Calculated properties

When Rh at the Σ5 (310)[001] symmetric tilt grain boundary in bcc Mo (most stable site, one solute atom per 0.78 nm²) is calculated with r²SCAN, the shortest Rh-Mo distance from the solute is 2.51 Å, the net Bader charge of the Rh solute is -0.94 e and the Voronoi cell volume of the Rh solute is 16.4 Å3.